DFT (PBEsol) run on Ca2Pt4GaSi3 (P-4m2), neutral H interstitial, 40-atom cell finished: density of states N(E) averaged over approximately EF ± 0.4 eV = 0.469 states/eV per atom
DFT (PBEsol) run on Pt7Ag5 (P2/m, no. 10), neutral Ag-on-Pt antisite (next to 5 Ag and 7 Pt), simulation box of 24 atoms finished: density of states N(E) averaged over approximately EF ± 0.4 eV = 0.781 states/eV per atom
TM run on LaPd9In2 (P4/mmm, no. 123), Ga dopant on an In site, substituted fraction x = 1/4 finished: density of states N(E) averaged over approximately EF ± 0.4 eV = 0.658 states/eV per atom
MS1 run on MgLaRu2Ge2 (P4mm, no. 99), neutral Ge-on-Mg antisite, simulation box of 24 atoms finished: density of states N(E) averaged over approximately EF ± 0.4 eV = 0.430 states/eV per atom
vdW-DF2 run on L12 Pt3In (Pm-3m, no. 221) finished: density of states N(E) averaged over approximately EF ± 0.4 eV = 0.814 states/eV per atom
DFT (PBEsol) run on Ti3Ni4 (R-3, no. 148), Bi dopant on a Ti site, substituted fraction x = 1/12 (remark: doubtful: the cells may differ in a second way, such as a distortion that only some of them made, so their differences needn't come from the stated change) finished: density of states N(E) averaged over approximately EF ± 0.4 eV = 0.751 states/eV per atom
DFT (PBEsol) run on Co8CN3 (C2/m, no. 12) finished: density of states N(E) averaged over approximately EF ± 0.4 eV = 0.882 states/eV per atom, excess enthalpy over a mechanical mixture of Pnnm Co2N and Pnnm Co2C = -7.545 meV per atom
r²SCAN+SOC run on Zr3SnN (Cmcm), Ge substituting for Sn, 1 in 6 finished: density of states N(E) averaged over approximately EF ± 0.4 eV = 0.454 states/eV per atom
HSE06 hybrid DFT run on La2Pd3InSi4 (P-4m2, no. 115), Ag dopant on a Pd site (5-fold site), substituted fraction x = 1/12 finished: density of states N(E) averaged over approximately EF ± 0.4 eV = 0.259 states/eV per atom
DFT (PBEsol) run on UCo4B (P6/mmm, no. 191), Y dopant on a U site (18-fold site), substituted fraction x = 1/6 (remark: doubtful) finished: density of states N(E) averaged over approximately EF ± 0.4 eV = 1.185 states/eV per atom, spin polarisation in the vicinity of the Fermi level = -29.86 %, total spin magnetic moment of the cell = 5.953 μ_B, largest atomic spin magnetic moment = 1.113 μ_B
optB88-vdW run on Ca2Ag4Zn3Al (P-4m2, no. 115) (remark: doubtful) finished: density of states N(E) averaged over approximately EF ± 0.4 eV = 0.424 states/eV per atom
SOGGA run on L12 TiPd3 (Pm-3m, no. 221), Pt dopant on a Pd site, 8.33% Pt substitution finished: density of states N(E) averaged over approximately EF ± 0.4 eV = 0.862 states/eV per atom
r2SCAN meta-GGA run on ordered ScP0.5As0.5 (P4/mmm, no. 123), Se dopant on an As site, substituted fraction x = 1/8 finished: density of states N(E) averaged over approximately EF ± 0.4 eV = 0.138 states/eV per atom
r2SCAN meta-GGA run on SrMgAg2Zn (C2, no. 5) finished: density of states N(E) averaged over approximately EF ± 0.4 eV = 0.464 states/eV per atom
r2SCAN meta-GGA run on Ta5W3 (R32, no. 155) finished: density of states N(E) averaged over approximately EF ± 0.4 eV = 0.905 states/eV per atom, enthalpy of mixing ΔH_mix with respect to pure Pm-3n tungsten and Pm-3n tantalum = 11.20 meV per atom
GFN1-xTB (tight binding) run on Si3C4 (Imm2, no. 44), Ga dopant on a Si site (site 6 of 6), 16.7% Ga substitution finished: density of states N(E) averaged over approximately EF ± 0.4 eV = 0.111 states/eV per atom
HSE12s run on Y8CTe3S3 (R-3m, no. 166) finished: density of states N(E) averaged over approximately EF ± 0.4 eV = 0.387 states/eV per atom
DFT (PBEsol) run on Ca2ZnGa4Al3 (P-4m2, no. 115) finished: density of states N(E) averaged over approximately EF ± 0.4 eV = 0.235 states/eV per atom
HSE06 hybrid DFT run on RuCuAl4 (I4/mmm), neutral Al vacancy, 24-atom cell finished: density of states N(E) averaged over approximately EF ± 0.4 eV = 0.357 states/eV per atom
DFT-LDA run on HfZrTa2Se8 (Cm, no. 8), I dopant on a Se site (site 6 of 8), substituted fraction x = 1/16 finished: density of states N(E) averaged over approximately EF ± 0.4 eV = 0.417 states/eV per atom
DFT (PBEsol) run on Y3PdCu2 (P4/mmm, no. 123), neutral Y monovacancy (next to 4 Cu and 4 Pd), simulation box of 24 atoms finished: density of states N(E) averaged over approximately EF ± 0.4 eV = 0.728 states/eV per atom
HSE06 hybrid DFT run on Mg4Au2In (R-3m, no. 166), neutral Mg monovacancy (10-fold site), simulation box of 28 atoms finished: density of states N(E) averaged over approximately EF ± 0.4 eV = 0.293 states/eV per atom
HSE06 hybrid DFT run on YRh2NiSi2 (Imma, no. 74), neutral Rh-on-Si antisite, simulation box of 36 atoms finished: density of states N(E) averaged over approximately EF ± 0.4 eV = 0.258 states/eV per atom
r2SCAN meta-GGA run on Pd2Au2Bi (P4/mbm, no. 127) finished: density of states N(E) averaged over approximately EF ± 0.4 eV = 0.418 states/eV per atom
SG4 run on PtNi3GeSi3 (R3), Sb substituting for Ge, 1 in 4 (remark: doubtful: the average over energy may be far from the value at the Fermi level itself, and can even change the other way) finished: density of states N(E) averaged over approximately EF ± 0.4 eV = 0.332 states/eV per atom
r2SCAN meta-GGA run on Ti6FeCo (C2/m, no. 12) finished: density of states N(E) averaged over approximately EF ± 0.4 eV = 1.046 states/eV per atom, excess enthalpy over a mechanical mixture of Immm Ti3Fe and Immm Ti3Co = 3.315 meV per atom
r²SCAN+SOC run on AuAg2 (Fddd, no. 70), Zn dopant on an Ag site (next to 8 Ag and 4 Au), substituted fraction x = 1/16 finished: density of states N(E) averaged over approximately EF ± 0.4 eV = 0.274 states/eV per atom
HSE12s run on Nb3Ru7Ir2 (P-4m2), neutral Ru vacancy (site 1 of 4), 48-atom cell finished: density of states N(E) averaged over approximately EF ± 0.4 eV = 0.800 states/eV per atom
DFT (PBEsol) run on Pd2AgZn (P4/mmm), Ga substituting for Zn, 25% Ga finished: density of states N(E) averaged over approximately EF ± 0.4 eV = 0.262 states/eV per atom
HSE06 hybrid DFT run on Hf5Si3 (P63/mcm, no. 193), In dopant on a Si site, substituted fraction x = 1/12 finished: density of states N(E) averaged over approximately EF ± 0.4 eV = 0.360 states/eV per atom
WC run on Ba2Ga3Ge (P6/mmm, no. 191) finished: density of states N(E) averaged over approximately EF ± 0.4 eV = 0.506 states/eV per atom, excess enthalpy over a mechanical mixture of P6/mmm BaGa2 and P6/mmm BaGe2 = -52.61 meV per atom
OFR2 run on Ta3AlC2 (P63/mmc, no. 194), In dopant on a Ta site (3-fold site), substituted fraction x = 1/24 finished: density of states N(E) averaged over approximately EF ± 0.4 eV = 0.256 states/eV per atom